Simulation summary

Q: What does HSE06 give for lanthanum cadmium selenide (La2CdSe4) [I-42d]?
A: The computed minimum direct band gap is 1.97 eV.

Q: What does HSEsol give for rubidium platinum sulfide (Rb2PtS2) [Immm]?
A: The computed minimum direct band gap is 3.02 eV, the computed fundamental gap including spin–orbit effects is 2.39 eV, the crystal density is 5.60 g/cm³ and the formation energy with respect to competing phases is -97 meV per atom.